Calculated properties

m-ZrO2 (-111) slab in vacuum (P21/c, 6 cation layers), clean slab / r²SCAN+rVV10 (remark: this method missed its lab check) / relative change in interlayer spacing from the bulk value for cation layers 1 and 2 (layer 1 at the surface, mean of the two faces) 0.5 % / relative change in interlayer spacing from the bulk value for cation layers 2 and 3 (layer 1 at the surface, mean of the two faces) 0.2 % / relative change in interlayer spacing from the bulk value for cation layers 3 and 4 (layer 1 at the surface, mean of the two faces) 0.2 %
vacuum-separated Hf0.5Zr0.5O2 (101) slab containing 5 cation planes and constructed from the tetragonal structure (space group P42/nmc), indexed on a 3.6 × 3.6 × 5.2 Å cell, Hf and Zr in alternate planes, in-plane lattice relaxed, with areas as cut, bare / r²SCAN+rVV10 (remark: this method missed its lab check) / relaxation of the metal-layer spacing d_1,2 compared with the bulk crystal (first layer on the side with the higher vacuum energy level) 2.6 % / relaxation of the metal-layer spacing d_2,3 compared with the bulk crystal (first layer on the side with the higher vacuum energy level) 4.9 % / relaxation of the metal-layer spacing d_3,4 compared with the bulk crystal (first layer on the side with the higher vacuum energy level) 4.9 % / relaxation of the metal-layer spacing d_4,5 compared with the bulk crystal (first layer on the side with the higher vacuum energy level) 2.1 %
free-standing (100) slab of nonpolar orthorhombic (Pbcn) HfO2 with 6 cation layers, 4.9 × 5.7 × 5.2 Å cell setting, -1.5% equibiaxial strain, adsorbate-free / r²SCAN+rVV10 (remark: this method missed its lab check) / relative change in interlayer spacing from the bulk value for cation layers 1 and 2 (layer 1 at the surface, mean of the two faces) -1.4 % / relative change in interlayer spacing from the bulk value for cation layers 2 and 3 (layer 1 at the surface, mean of the two faces) 0.6 % / relative change in interlayer spacing from the bulk value for cation layers 3 and 4 (layer 1 at the surface, mean of the two faces) -0.3 %